OH-terminated α-cristobalite SiO₂(101) (4.9 single silanols/nm²), etch step (*NH)(*O)2SiF + HF(g) + HF(g) → (*O)2SiF2···*NH2 + HF(g) (HF adding across the Si-N back bond, with a second HF as the proton's relay; NH in place of one of the site's O neighbours), simulation cell with a 1.63 nm² cross-section parallel to the surface
functional: r²SCAN+rVV10
bond length of the newly formed Si–F bond in the product state: 1.61 Å
bond length of the newly formed N–H bond in the product state: 1.02 Å

(2×1) Si(100) with F on every dimer atom, one each, etch step (*Ge)2(*GeF)SiF + F(g) → (*Ge)2SiF2 + *GeF• (F• breaking the Si-Ge dimer bond, from the Si side; Ge in place of three of the site's Si neighbours), simulation cell with a 1.18 nm² cross-section parallel to the surface
functional: r²SCAN+rVV10
bond length of the newly formed Si–F bond in the product state: 1.60 Å

amorphous Si₃N₄ surface with 4.3 F/nm² and 4.3 NH/nm², etch step (*N)2SiF2 + FNO(g) → (*N)SiF3 + *N(NO) (FNO breaking the Si-N back bond; once the site has reacted with 1 HF), at the silicon atom that originally has 1.58 and 1.58 Å Si-F bonds and 1.72 and 1.74 Å Si-N bonds, losing the 1.72 Å bond, 1.16 nm² per cell
functional: r²SCAN+rVV10
remark: its edge-sharing tetrahedra may be unusually reactive; one patch of a glass that a learned potential made; one site of one small amorphous model; the surface is metastable, as it has a lower form
d(Si–F) of the new bond in the product: 1.58 Å
length of the new N-N bond in the product: 1.39 Å